## epsilon-Al8Fe5, Au_Fe (12-fold site), on 1 of 10 sublattice sites
GAM results
density of states within about 0.4 eV of the Fermi level: 0.511 states/eV per atom
spin polarisation near the Fermi level: -39.36 %
net spin moment of the cell: 15.81 μB
largest spin moment on one atom: 2.354 μB

## ordered GeSe0.25Te0.75 [Pm]
DFT (r2SCAN) results
remark: doubtful
onset of strong absorption (10 per μm): 0.596 eV

## BaFe2Se4 [I4/m]
DFT (r2SCAN) results
remark: not the ground state; doubtful
volume: 23.3 Å³/atom

## Ru3Ba4O10 [Cmce], Bi_Ru (site 1 of 2), on 1 of 6 sublattice sites
DFT (r2SCAN) results
lattice constant a: 5.834 Å
lattice constant b: 13.22 Å
lattice constant c: 13.88 Å
mean distance from the doped site to its 6 nearest neighbours: 2.335 Å
change in volume per atom: 6.509 %

## ordered BePbP0.5As1.5 [C2]
DFT-PBEsol results
volume: 22.3 Å³/atom

## Ni8PtCo4 (100) surface [C2/m], 3.9 Å thick
DFT (r2SCAN) results
net magnetic moment: 1.15 μB/atom

## Ni2TaHf3 [Fmm2], Ni_Hf^× (next to 7 Hf, 4 Ni and 4 Ta), 36-atom simulation cell
DFT (r2SCAN) results
mean outward shift of the defect site's first shell of neighbours: -0.052 Å
largest shift of a host atom: 0.382 Å

## PoSbI [C2/m], Se_I, on 1 of 12 sublattice sites
HSE06+D3(BJ) results
remark: doubtful: it includes the strain energy of another functional's geometry
substitution energy: 1.44 eV

## SnZnPSb (010) surface [Cc], 8.4 Å thick
DFT (r2SCAN) results
ionization energy: 5.02 eV

## TlKI2 [R-3m], Cd_Tl, on 1 of 7 sublattice sites
rVV10 results
calculated widest gap near the Fermi level: 1.398 eV
calculated gap between filled and empty levels: 0.130 eV

## AlNiCoRu [I-4m2], B_i^×, 32-atom supercell, elemental reference states
PET-OMat-S (machine-learned potential) results
formation energy: -0.04 eV

## ordered CdS0.8Te0.2 (100) surface [I-4m2], 8.5 Å thick
TM results
ionization energy: 5.29 eV

## SnZn2Pt9 [P4/mmm]
hybrid DFT (HSE06) results
density of states within about 0.4 eV of the Fermi level: 0.541 states/eV per atom

## Na4BeAlSi4O12Cl [I-4], neutral Si interstitial, 46-atom cell
hybrid DFT (HSE06) results
calculated widest gap near the Fermi level: 2.847 eV
calculated gap between filled and empty levels: 2.538 eV
net spin moment of the cell: 2 μB
largest spin moment on one atom: 0.560 μB

## VMo3Se8 [Pmm2], Va_Se^× (site 2 of 4), 24-atom simulation cell
rVV10 results
density of states within about 0.4 eV of the Fermi level: 0.351 states/eV per atom
spin polarisation near the Fermi level: -5.56 %
net spin moment of the cell: 1.141 μB
largest spin moment on one atom: 0.716 μB

## zincblende BeSe, Co_Be, on 1 of 16 sublattice sites
GW (G0W0@r2SCAN) results
calculated widest gap near the Fermi level: 3.126 eV
calculated gap between filled and empty levels: 3.126 eV
measured: undoped BeSe (adamantine, F-43m): band gap 4.3 eV (300 K)

## RuPtO4 [P21/c], neutral O vacancy (next to 2 Pt and 1 Ru), 24-atom cell
optB88-vdW results
density of states within about 0.4 eV of the Fermi level: 0.530 states/eV per atom

## ordered W0.25Mo0.75SeTe [Pmm2], Ta_Mo (site 3 of 3), on 1 of 6 sublattice sites
HSE12 results
remark: doubtful: the k-points may have missed a band edge, or a crossing of bands
calculated gap between filled and empty levels: 0.516 eV

## Sr2ZnGeN [P21/m], (010) surface, 7.5 Å film
HISS results
remark: doubtful
electron affinity: 2.49 eV

## Ba2UCuO6 [I4/m], (100) surface, 5.7 Å film
DFT (r2SCAN) results
ionization energy: 4.53 eV

## CaAg2In2 [Fmmm], Zr substituting for Ca, 1 in 6
SOGGA11 results
density of states within about 0.4 eV of the Fermi level: 0.429 states/eV per atom

## MgCaBa6 (100) surface [I4/mmm], 15.9 Å thick
hybrid DFT (HSE06) results
density of states within about 0.2 eV of the Fermi level: 1.225 states/eV per atom

## Sn3VSSe7 [Cm], two-dimensional (2D) nanosheet, 1-layer slab
BEEF-vdW results
remark: doubtful: it includes the strain energy of another functional's geometry
formation energy: -0.33 eV/atom

## Zn2Sr2Sb2O [P6_3/mmc], Sr_i^×, 42-atom simulation cell
B1WC results
calculated widest gap near the Fermi level: 0.934 eV
largest spin moment on one atom: 0.000 μB

## Mn2Ti7 (110) surface [C2/m], 11.5 Å thick
DFT (r2SCAN) results
surface energy: 2.31 J/m2

## AlPdMg2 (0001) surface [P6_3/mmc], 8.6 Å thick
BLYP results
work function: 2.63 eV

## AuPd2V [R3m]
DFT (r2SCAN) results
volume: 15.2 Å³/atom

## Sn4AgPd (101) surface [P4/mmm], 3.8 Å thick
r2SCAN+SOC results
remark: doubtful
density of states within about 0.2 eV of the Fermi level: 0.506 states/eV per atom

## ordered Mg0.2Zn0.8Se0.8Te0.2 [Imm2]
DFT-PBEsol results
hole mass (harmonic mean over directions): 0.278 m_e
shear modulus (Hill average): 23.89 GPa
Young's modulus (Hill average): 62.98 GPa
Poisson's ratio (Hill average): 0.318
longitudinal speed of sound in a polycrystal: 4.228 km/s

## SrRhCoAs2 [I-4m2]
DFT-PBEsol results
lowest optical phonon at the zone centre (negative if imaginary): 106.0 cm⁻¹

## MgV4O10 [P-1], W substituting for V (4-fold site), 1 in 8
DFT (r2SCAN) results
lattice constant a: 5.009 Å
lattice constant b: 5.287 Å
lattice constant c: 7.796 Å
mean distance from the doped site to its 4 nearest neighbours: 1.777 Å
change in volume per atom: 2.266 %

## Ta3AsP2 (11-20) surface [P-6m2], 6.6 Å thick
DFT (r2SCAN) results
ionization energy: 4.51 eV